{"compound": "GeSiO4", "space_group": "P21, no. 4", "system": "at 6 GPa", "method": "PBEsol", "electron effective mass [m_e]": 0.48}
{"compound": "WZrCuO6", "space_group": "P42nm, no. 102", "method": "PET-OMat-S (machine-learned potential)", "volume [Å³/atom]": 12.1}
{"compound": "MnFeCoNi", "space_group": "P2/m", "system": "-2.25% biaxial strain in the (001) plane", "method": "PBE", "lattice constant a [Å]": 4.262, "lattice constant b [Å]": 2.417, "lattice constant c [Å]": 4.380, "density [g/cm³]": 8.924, "mean distance to the nearest neighbour [Å]": 2.417, "shortest distance from Mn to its first shell of neighbours [Å]": 2.417}
{"compound": "BiSbSTe2", "space_group": "R3m", "method": "r2SCAN", "remark": "doubtful: it includes the strain energy of another functional's geometry", "formation energy [eV/atom]": -0.20}